WC gives Cu3Zr in P63/mmc a density of states within about 0.2 eV of the Fermi energy of 0.739 states/eV per atom.
HISS predicts that V2CSn MAX phase has a density of states within about 0.2 eV of the Fermi energy of 0.394 states/eV per atom.
OFR2 predicts that a thin (100)-oriented layer of Al2Zn2Sr (≈8-Å-thick layer with the outermost Al substituted by Ga, indices in the ordered crystal's lattice basis) (remark: doubtful) has a density of states within about 0.2 eV of the Fermi energy of 0.468 states/eV per atom.
DFT-HSE06 predicts that the (100) surface of Ca2CuFeO3Se in P4/nmm (5.7 Å film) has a density of states within about 0.2 eV of the Fermi energy of 0.065 states/eV per atom and a maximum local spin moment of 3.934 μ_B.
DFT-HSE06 gives the (311) surface of PtAg3 in Pm-3m (4.8 Å film) (remark: doubtful) a density of states within about 0.2 eV of the Fermi energy of 0.242 states/eV per atom.
DFT-r2SCAN predicts that NiCoRu in I4mm has a density of states within about 0.2 eV of the Fermi energy of 1.073 states/eV per atom, an average band velocity magnitude at E_F of 3.350 10⁵ m/s, a spin polarization near the Fermi level of -13.63 % and a maximum local spin moment of 1.994 μ_B.
BLYP gives the NiLa2(110) surface in C2/m (film thickness 14.0 Å) a density of states within about 0.2 eV of the Fermi energy of 1.284 states/eV per atom.
DFT-HSE06 gives a thin (110)-oriented layer of RuNb2Te4 (≈11-Å-thick layer with the outermost Te substituted by S, indices in the ordered crystal's lattice basis) a density of states within about 0.2 eV of the Fermi energy of 0.363 states/eV per atom.
HISS+SOC gives Ta4CoSi in I422 a density of states within about 0.2 eV of the Fermi energy of 0.635 states/eV per atom.
LDA (VWN) predicts that the (110) surface of VMo in Pm-3m (10.7 Å film) has a density of states within about 0.2 eV of the Fermi energy of 0.928 states/eV per atom.
DFT-HSE06 predicts that a thin (11-20)-oriented layer of VTi2WC4 (roughly 8 angstroms thick) has a density of states within about 0.2 eV of the Fermi energy of 0.247 states/eV per atom.
r2SCAN-L predicts that Au3Mg4As in R-3m has a density of states within about 0.2 eV of the Fermi energy of 0.298 states/eV per atom.
DFT (LDA) predicts that the AlNiPtCo(11-20) surface in R3m (film thickness 8.1 Å) has a density of states within about 0.2 eV of the Fermi energy of 1.180 states/eV per atom, a spin polarization near the Fermi level of -57.02 % and a maximum local spin moment of 1.430 μ_B.
DFT-PBEsol predicts that GaAu2MgBa in I-4m2 has a density of states within about 0.2 eV of the Fermi energy of 0.519 states/eV per atom, a G_Hill of 18.40 GPa, an E_Hill of 50.18 GPa, a single-crystal elastic constant C11 of 83.61 GPa, a single-crystal elastic constant C12 of 48.66 GPa and a single-crystal elastic constant C13 of 52.13 GPa.
r2SCAN+SOC predicts that the RuTa2(001) surface in I4/mmm (film thickness 4.8 Å) has a density of states within about 0.2 eV of the Fermi energy of 1.246 states/eV per atom.
r2SCAN+SOC gives Cu5HfSc4 in P4/mmm a density of states within about 0.2 eV of the Fermi energy of 0.772 states/eV per atom.
vdW-DF3-opt1 gives the (001) surface of HfRhAl in Pnma (11.2 Å film) a density of states within about 0.2 eV of the Fermi energy of 0.582 states/eV per atom.
DFT-PBEsol gives RuCr2V3 in P4/mmm a density of states within about 0.2 eV of the Fermi energy of 0.701 states/eV per atom, a G_Hill of 87.85 GPa, an E_Hill of 236.5 GPa, a single-crystal elastic constant C11 of 458.5 GPa, a single-crystal elastic constant C12 of 154.4 GPa and a single-crystal elastic constant C13 of 152.2 GPa.
DFT-HSE06 predicts that the GaNi2La2(100) surface in Cmmm (film thickness 3.9 Å) has a density of states within about 0.2 eV of the Fermi energy of 0.599 states/eV per atom.
DFT-HSE06 gives the Mo4V5(110) surface in I4/mmm (film thickness 19.3 Å) a density of states within about 0.2 eV of the Fermi energy of 0.759 states/eV per atom.
MS-B86bl gives AlTi3O in Cmcm a density of states within about 0.2 eV of the Fermi energy of 0.560 states/eV per atom.
r2SCAN+rVV10 predicts that Ni2CoVSi5 in Imm2 has a density of states within about 0.2 eV of the Fermi energy of 0.315 states/eV per atom.
DFT-PBEsol predicts that Ti4MgN5 in Immm has a density of states within about 0.2 eV of the Fermi energy of 0.313 states/eV per atom, a G_Hill of 199.8 GPa, an E_Hill of 480.5 GPa, a Poisson's ratio (Voigt–Reuss–Hill average) of 0.202, a longitudinal sound velocity v_l (polycrystalline) of 10.28 km s⁻¹ and a polycrystalline transverse sound velocity of 6.278 km s⁻¹.
BEEF-vdW gives the (110) surface of Mg3Zn2Sn in P4/mmm (11.7 Å film) a density of states within about 0.2 eV of the Fermi energy of 0.386 states/eV per atom.
DFT-PBEsol predicts that a thin (110)-oriented layer of RuV (about 13 Å thick, with copper in place of the outermost ruthenium) (remark: doubtful) has a density of states within about 0.2 eV of the Fermi energy of 1.319 states/eV per atom.
MVS predicts that the GaPdSrBa(11-20) surface in R3m (film thickness 8.9 Å) has a density of states within about 0.2 eV of the Fermi energy of 0.894 states/eV per atom.
DFT-HSE06 predicts that a thin (110)-oriented layer of Pd3NbZr4 (roughly 7 angstroms thick) has a density of states within about 0.2 eV of the Fermi energy of 0.938 states/eV per atom.
DFT-r2SCAN predicts that the Ni2B(110) surface in Fm-3m (film thickness 8.5 Å) has a density of states within about 0.2 eV of the Fermi energy of 0.427 states/eV per atom.
DFT-PBEsol gives the ZrScGe(001) surface in P4/nmm (film thickness 7.5 Å) a density of states within about 0.2 eV of the Fermi energy of 0.668 states/eV per atom.
DFT (LDA) predicts that the FeTlS2(100) surface in C2/m (film thickness 15.1 Å) (remark: not the ground state; doubtful) has a density of states within about 0.2 eV of the Fermi energy of 0.658 states/eV per atom.
DFT-PBEsol gives the NbTa10(001) surface in C2/m (film thickness 21.3 Å) a density of states within about 0.2 eV of the Fermi energy of 1.217 states/eV per atom.
DFT-r2SCAN gives the (110) surface of Ru3Ir2NiAl2 in P4/mmm (7.7 Å film) a density of states within about 0.2 eV of the Fermi energy of 1.004 states/eV per atom.